Computed values

Al4PdTi3 (space group P4/mmm) / r2SCAN meta-GGA / TDDFT absorption depth at 30.4 nm: 15.5 nm / TDDFT absorption depth at 58.4 nm: 30.5 nm / 30.4 nm reflectivity calculated with time-dependent DFT: 0.62 % / 58.4 nm reflectivity calculated with time-dependent DFT: 4.85 %
antifluorite Li2S (space group Fm-3m) / r2SCAN meta-GGA / TDDFT absorption depth at 30.4 nm: 627.8 nm / TDDFT absorption depth at 58.4 nm: 25.6 nm / 30.4 nm reflectivity calculated with time-dependent DFT: 0.09 % / 58.4 nm reflectivity calculated with time-dependent DFT: 5.1 %
FeSiB (space group C2/m) / r2SCAN meta-GGA / TDDFT absorption depth at 30.4 nm: 38.8 nm / TDDFT absorption depth at 58.4 nm: 9.0 nm / 30.4 nm reflectivity calculated with time-dependent DFT: 0.70 % / 58.4 nm reflectivity calculated with time-dependent DFT: 31.5 %
NbP (space group I4_1md) / r2SCAN meta-GGA / TDDFT absorption depth at 30.4 nm: 9.2 nm / TDDFT absorption depth at 58.4 nm: 12.7 nm / 30.4 nm reflectivity calculated with time-dependent DFT: 2.28 % / 58.4 nm reflectivity calculated with time-dependent DFT: 36.7 %
RhMg2Si (space group P6_3/mmc) / r2SCAN meta-GGA / TDDFT absorption depth at 30.4 nm: 31.7 nm / TDDFT absorption depth at 58.4 nm: 25.5 nm / 30.4 nm reflectivity calculated with time-dependent DFT: 0.29 % / 58.4 nm reflectivity calculated with time-dependent DFT: 4.2 % / attenuation length at λ = 30.4 nm normalized to its value at λ = 58.4 nm: 1.24
MoGdO5 (space group P2_1/c) / r2SCAN meta-GGA / TDDFT absorption depth at 30.4 nm: 16.3 nm / TDDFT absorption depth at 58.4 nm: 11.9 nm / 30.4 nm reflectivity calculated with time-dependent DFT: 0.96 % / 58.4 nm reflectivity calculated with time-dependent DFT: 3.76 %
Al3Zr5 (space group I4/mcm) / r2SCAN meta-GGA / TDDFT absorption depth at 30.4 nm: 9.5 nm / TDDFT absorption depth at 58.4 nm: 92.6 nm / 30.4 nm reflectivity calculated with time-dependent DFT: 2.74 % / 58.4 nm reflectivity calculated with time-dependent DFT: 1.8 %
FeAg2SiSe4 (space group Pmn2_1) / r2SCAN meta-GGA / TDDFT absorption depth at 30.4 nm: 40.0 nm / TDDFT absorption depth at 58.4 nm: 17.6 nm / 30.4 nm reflectivity calculated with time-dependent DFT: 0.22 % / 58.4 nm reflectivity calculated with time-dependent DFT: 4.8 %
Gd2Mo3O12 (space group C2/c) / r2SCAN meta-GGA / TDDFT absorption depth at 30.4 nm: 15.2 nm / TDDFT absorption depth at 58.4 nm: 10.2 nm / 30.4 nm reflectivity calculated with time-dependent DFT: 0.94 % / 58.4 nm reflectivity calculated with time-dependent DFT: 4.93 %
Al5Se8 (space group F-43m) / r2SCAN meta-GGA / TDDFT absorption depth at 30.4 nm: 306.5 nm / TDDFT absorption depth at 58.4 nm: 27.1 nm / 30.4 nm reflectivity calculated with time-dependent DFT: 0.23 % / 58.4 nm reflectivity calculated with time-dependent DFT: 7.3 %
WLu6O12 (space group R-3) / r2SCAN meta-GGA / TDDFT absorption depth at 30.4 nm: 6.4 nm / TDDFT absorption depth at 58.4 nm: 10.9 nm / 30.4 nm reflectivity calculated with time-dependent DFT: 5.32 % / 58.4 nm reflectivity calculated with time-dependent DFT: 4.6 %
Eu2NaS3 (space group Immm) / r2SCAN meta-GGA / TDDFT absorption depth at 30.4 nm: 29.5 nm / TDDFT absorption depth at 58.4 nm: 20.7 nm / 30.4 nm reflectivity calculated with time-dependent DFT: 0.58 % / 58.4 nm reflectivity calculated with time-dependent DFT: 2.1 %